Task: estimate the rev-vdW-DF2 result for Na substitutional at the Sn site of freestanding single-layer 1T-SnS2 (remark: the same atoms are lower as another defect; such values missed their lab check).
Answer: (0/-1) CTL above the VBM 1.05 eV, (0/-1) CTL below the CBM 0.44 eV and CTL (0/-1) w.r.t. vacuum -5.90 eV

Task: estimate the B2GP-PLYP-D3(BJ)//ωB97X-D3(BJ) result for the gas-phase dissociative electron attachment e⁻ + SnCpCl3 → SnCpCl2⁻ (rearranged) + Cl (remark: not checked against measurements).
Answer: thermochemical threshold E_th(0 K) -0.21 eV

Task: estimate the rev-vdW-DF2//r²SCAN+rVV10 result for the removal of one surface atom as Al(g) on initially bare Al(111), after adsorbing 14.5 S per nm² (0.83 nm² cell) (remark: not checked against measurements; a rebuilt layer, which a real surface needn't reach; an upper bound).
Answer: removal energy at the easiest site found, with any ligands taken from the surface 3.60 eV

Task: estimate the r²SCAN+rVV10 result for Cu(100) with Sn in a quarter of its top layer (remark: the added element's arrangement is assumed).
Answer: d-band centre of top-layer Cu with respect to E_F -2.80 eV

Task: estimate the RPBE-D3//r²SCAN+rVV10 result for AlMe2Cl adsorbed on GaN(0001), with NH2 on three in four of the top Ga atoms and NH3 on the rest (coverage 0.95 per nm², intact) (remark: not checked against measurements; the slab has an unscreened polarization field; counts from the monomer, though the vapour can be largely dimers).
Answer: ΔE_ads (negative means binding) -1.24 eV

Task: estimate the RPBE result for the Si vacancy on Ru/Si-terminated CsCl-type RuSi(110) (ideal cut) (remark: not checked against measurements).
Answer: effective formation energy E_f,eff at T = 300 °C, referenced to the stoichiometric bulk 2.16 eV

Task: estimate the transition-state theory with Eckart tunneling on CCSD(T)//ωB97X-D3(BJ) result for the gas-phase ligand-exchange reaction BCl3 + SiH2I2 → BCl2I + SiH2ClI (remark: not checked against measurements; its basis overbinds saddles with such heavy atoms, so the barrier is probably too low).
Answer: log₁₀ of the rate coefficient in cm³ molecule⁻¹ s⁻¹ at 100 °C in the high-pressure limit -32.4, log₁₀ of the rate coefficient in cm³ molecule⁻¹ s⁻¹ at 200 °C in the high-pressure limit -28.7, log₁₀ of the rate coefficient in cm³ molecule⁻¹ s⁻¹ at 300 °C in the high-pressure limit -26.2 and log₁₀ of the rate coefficient in cm³ molecule⁻¹ s⁻¹ at 400 °C in the high-pressure limit -24.4

Q: What does ωB97M-V//ωB97X-D3(BJ) give for gaseous SeH(SiMe3) (name: hydrido(trimethylsilyl)selenium)?
A: The change in cation energy upon geometry optimization from the neutral structure is -0.27 eV.

Task: estimate the transition-state theory on optB88-vdW//r²SCAN+rVV10 result for the reaction MoO2Cl2 → MoO2Cl* + Cl* at a full inhibitor layer of butanethiol (bound by BuSH → C4H9* + S* + ½ H2; 2.7 per nm²), less one molecule per cell, on bare W(110) slab (A = 1.48 nm², P = 10 Pa) (remark: not checked against measurements; an upper limit; with estimated vibrations).
Answer: log10 of the net rate per site in s⁻¹ at 250 °C, ignoring competing reactions 4.2, log10 of the net rate per site in s⁻¹ at 400 °C, ignoring competing reactions 4.2 and log10 of the net rate per site in s⁻¹ at 550 °C, ignoring competing reactions 4.1

Q: What does r²SCAN ΔSCF on HSE06 geometries give for an O atom (bonded to 1 H at 1.00 Å and 2 Al at 1.80 to 1.83 Å; bonded to the added H; 2.0 Å into the amorphous Al2O3 from the interface) at an O vacancy with added 2 H (charge +4; 0.3 Å into the amorphous In3GaZn2O8 from the interface) in a stack of amorphous Al2O3 on amorphous In3GaZn2O8 (remark: atoms' shifts narrowly missed their lab check; one small model of the interface; includes a wider rearrangement of the stack; the passivant doesn't stay bonded at the defect; a lower structure may be missing)?
A: The defect-induced shift in the O 1s binding energy of the same atom is 3.52 eV.

Task: estimate the r²SCAN with HSE06 band edges + a hydrogenic model with r²SCAN's band mass result for an erbium-for-cadmium substitution in cubic CdS (F-43m) (best-case growth conditions for incorporation, μ_Er = -3.51 eV and μ_Cd = 0 eV with the elemental standard states as zero) (remark: the guest's 4f shell is frozen; not checked against measurements).
Answer: E_f(q = 0, E_F = E_VBM) 1.15 eV

Task: estimate the r²SCAN on HSE06 geometries result for the nitrogen–arsenic complex (N_O–As_Si) in alpha-quartz SiO2 (P3221) (charge +1, spin 1/2, about C1 symmetry, nucleus: Si with 3 O at 1.59 to 1.60 Å and 1 N at 1.76 Å, 1.76 Å from the atom with the most spin).
Answer: Voronoi spin population of the atom -0.005 electrons

Task: estimate the r²SCAN+rVV10 result for ClF3 on monoclinic HfO2(001) after fluorination to 7.6 bridging F per square nanometre (undissociated, 0.95 molecules/nm²) (remark: one of several forms of this termination; the surface is metastable, as it has a lower form; at best metastable, as a reacted form is lower in r2SCAN+rVV10).
Answer: substrate deformation energy E_def,sub 0.17 eV, energy cost of distorting the adsorbate from its free geometry to its adsorbed geometry 0.17 eV, interaction energy (E_int) of the distorted fragments, adsorbate and surface -1.23 eV, nonlocal correlation contribution to the adsorption energy (dispersion) -0.26 eV, ΔZPVE upon adsorption 0.03 eV and top harmonic vibrational wavenumber of the adsorbate 775 cm-1

Q: What does r²SCAN with semicore states give for an In atom (bonded to 5 O at 2.08 to 2.27 Å) in low-density non-crystalline InGaZnO4 (mass density 4.75 g/cm³) (melt-quench model no. 8, without defects) (remark: such values missed their lab check, which had only other elements; a learned potential made the glass)?
A: The ¹¹⁵In NMR quadrupolar coupling parameter C_Q is -177 MHz.

Q: What does PBE0-D3(BJ) give for the gas-phase reaction TaCl4(OMe) → TaCl4 + OMe (remark: not checked against measurements)?
A: The BDE_298 is 371.1 kJ/mol and the entropy change of the reaction at 298 K and 1 bar is 170 J/(mol K).

Task: estimate the ωB97M-V/SMD//B3LYP-D4 with 12 explicit outer waters plus a DLPNO-CCSD(T) correction found without them result for the solution-phase equilibrium [VO2(C3H4O4)(H2O)3]⁺ ⇄ [VO(C3H2O4)(OH)(H2O)2] + H⁺ + H2O (solvent: water) (ligand, in any protonation state: malonate) (remark: the same calculation in ωB97M-V/SMD missed its lab check; the method's mean absolute error on like measurements is 1.9 log units).
Answer: ionisation constant pKa at 25 °C 0.3